First-principles data

At the DD-r2SCAN level, Co on the Hf site in ordered Hf$_{0.5}$Zr$_{0.5}$O$_2$ [Pc] (net spin 5 μB at charge 0 and 4 μB at charge -1) (remark: the same atoms are lower as another defect; such values missed their lab check) shows an emission linewidth at 0 K for electron capture by the 0 charge state of 0.53 eV.

According to HISS, Zr on the Hf site neighboring a vacant O site in monoclinic hafnium oxide [P2$_1$/c] (on the O site with 3 Hf neighbours at a mean 2.08 Å, net spin 1 μB at charge +1 and 0 μB at charge 0, in a metastable form at charge 0) (remark: such values missed their lab check) has an emission linewidth at 0 K for electron capture by the +1 charge state of 0.48 eV.

According to DD-r2SCAN, Mg on the Si site neighboring a vacant C site in 4H-silicon carbide [P6$_3$mc] (on the hexagonal site of C and the quasi-cubic site of Si, net spin 1 μB at charge -1 and 0 μB at charge -2, in a metastable form at charge -1) (remark: such values missed their lab check) has a luminescence band width at 0 K for capture of a hole by the defect with charge -2 of 0.41 eV.

At the DD-r2SCAN level, Os on the Zr site in monoclinic zirconia (net spin 1 μB at charge -3 and 0 μB at charge -4, in a metastable form at charge -3) (remark: one charge is never the lowest (negative U); the host also self-traps holes; such values missed their lab check) shows a luminescence band width at 0 K for capture of a hole by the defect with charge -4 of 0.52 eV.

At the r²SCAN level, As on the Si site neighboring a vacant O site in α-quartz silica (net spin 0 μB at charge +1 and 1 μB at charge 0, in a metastable form at charge +1) (remark: such values missed their lab check) shows an emission linewidth at 0 K for electron capture by the +1 charge state of 0.57 eV and a luminescence band width at 0 K for capture of a hole by the defect with charge 0 of 0.57 eV.

At the DD-r2SCAN level, a vanadium interstitial defect in silicon-I (net spin 3 μB at charge +2 and 4 μB at charge +1) (remark: this level is far from its measurements; such values missed their lab check) shows an emission linewidth at 0 K for electron capture by the +2 charge state of 0.06 eV and a luminescence band width at 0 K for capture of a hole by the defect with charge +1 of 0.06 eV.

At the DD-r2SCAN level, a Pt interstitial defect in β-silicon nitride [P6$_3$/m] (net spin 1 μB at charge -1 and 0 μB at charge -2) (remark: one charge is never the lowest (negative U); such values missed their lab check) shows an emission linewidth at 0 K for electron capture by the -1 charge state of 0.61 eV and a luminescence band width at 0 K for capture of a hole by the defect with charge -2 of 0.59 eV.

According to HISS, Cu on Ge's site in diamond-cubic Ge [Fd-3m] (net spin 2 μB at charge -1 and 1 μB at charge -2) (remark: the spin is unsure; such values missed their lab check) has an emission linewidth at 0 K for electron capture by the -1 charge state of 0.09 eV and a luminescence band width at 0 K for capture of a hole by the defect with charge -2 of 0.04 eV.

At the HISS level, As on the O site in beta-gallium oxide [C2/m] (on the O site with 4 Ga neighbours at a mean 2.01 Å, net spin 1 μB at charge +4 and 0 μB at charge +3) (remark: it has rearranged away from the named sites; one charge is never the lowest (negative U); an unsure charge correction; one vibration describes it poorly; the host also self-traps holes; such values missed their lab check) shows a luminescence band width at 0 K for capture of a hole by the defect with charge +3 of 0.46 eV.

At the HISS level, a Ru interstitial defect in wurtzite gallium nitride (net spin 1 μB at charge +1 and 0 μB at charge 0, in a metastable form at charge +1) (remark: one charge is never the lowest (negative U); the spin is unsure; such values missed their lab check) shows an emission linewidth at 0 K for electron capture by the +1 charge state of 0.42 eV and a luminescence band width at 0 K for capture of a hole by the defect with charge 0 of 0.42 eV.

According to DD-r2SCAN, a vacant O site neighboring a H interstitial defect in bixbyite indium oxide [Ia$\bar{3}$] (net spin 1 μB at charge +2 and 0 μB at charge +1, in a metastable form at charge +1) (remark: one charge is never the lowest (negative U); the pair isn't bound at some charges; the host also self-traps holes; such values missed their lab check) has a luminescence band width at 0 K for capture of a hole by the defect with charge +1 of 0.40 eV.

At the r²SCAN level, Tc on Ga's site in zinc-blende GaP [F-43m] (net spin 0 μB at charge 0 and 1 μB at charge -1) (remark: such values missed their lab check) shows an emission linewidth at 0 K for electron capture by the 0 charge state of 0.14 eV and a luminescence band width at 0 K for capture of a hole by the defect with charge -1 of 0.14 eV.